Calculated properties

Meep, on r2SCAN with the gap of HSE06 gives orthorhombic Al2Mo3O12 (gap: HSE06, wavelength: 193, period: 100, width: 30, height: 100) an ER of the wire-grid polarizer (WGP) at 193 nm of 27.8 dB and a wire-grid transmission for the passed polarisation at 193 nm of 42 %.
Meep, on r2SCAN predicts that HoAgGa in C2/m has an ER of the wire-grid polarizer (WGP) at 193 nm of 15.3 dB and a wire-grid transmission for the passed polarisation at 193 nm of 28 %.
Meep, on r2SCAN gives Cr5B3 in I4/mcm an ER of the wire-grid polarizer (WGP) at 193 nm of 19.0 dB and a wire-grid transmission for the passed polarisation at 193 nm of 30 %.
Meep, on r2SCAN+U with the gap of HSE06 predicts that CuCrO4 in Cmcm has an ER of the wire-grid polarizer (WGP) at 193 nm of 36.1 dB and a wire-grid transmission for the passed polarisation at 193 nm of 27 %.
an index that was given by hand gives Cr2Ta2O11 in R-3m (gap: HSE06, wavelength: 193, period: 100, width: 30, height: 150) (remark: with an index that was given by hand) an ER of the wire-grid polarizer (WGP) at 193 nm of 31.1 dB, a wire-grid transmission for the passed polarisation at 193 nm of 28 %, a film n at 193 nm of 2.01 and a film k at 193 nm of 1.35.
Meep, on r2SCAN with the gap of HSE06 predicts that Sr3Ga2O6 in I4/mmm has an ER of the wire-grid polarizer (WGP) at 193 nm of 8.1 dB and a wire-grid transmission for the passed polarisation at 193 nm of 61 %.
Meep, on r2SCAN gives La8Co3 in R-3 an ER of the wire-grid polarizer (WGP) at 193 nm of 7.0 dB and a wire-grid transmission for the passed polarisation at 193 nm of 24 %.
Meep, on r2SCAN+rVV10 predicts that GdPt3Si in P4mm has an ER of the wire-grid polarizer (WGP) at 193 nm of 19.4 dB and a wire-grid transmission for the passed polarisation at 193 nm of 27 %.